* GaSb (gallium(III) antimonide), Cl_Sb center, q = +2, n_def = 1 × 10²⁰ cm⁻³, no scattering by free carriers: r2SCAN + T-matrix and Boltzmann transport (remark: this method missed its lab check on dopants that give free carriers; rough, as an atom is too loosely held to be harmonic) mean inverse phonon lifetime at 0.5 THz from the defect mass difference alone 0.027 ns⁻¹, mean inverse phonon lifetime at 1 THz from the defect mass difference alone 0.49 ns⁻¹, mean inverse phonon lifetime at 1.5 THz from the defect mass difference alone 4.8 ns⁻¹, mean inverse phonon lifetime at 2 THz from the defect mass difference alone 22 ns⁻¹, mean inverse phonon lifetime at 3 THz from the defect mass difference alone 11 ns⁻¹
* AuAl2 in Fm-3m, fluorite-type structure, in shear on (111) along [11-2], other stresses relaxed: RPBE shear force per unit deformed area at 1.4% shear strain 0.41 GPa, shear force per unit deformed area at 3.5% shear strain 1.07 GPa, shear force per unit deformed area at 7% shear strain 2.28 GPa, shear force per unit deformed area at 10.5% shear strain 3.60 GPa, shear force per unit deformed area at 14% shear strain 4.95 GPa, shear force per unit deformed area at 17.5% shear strain 6.29 GPa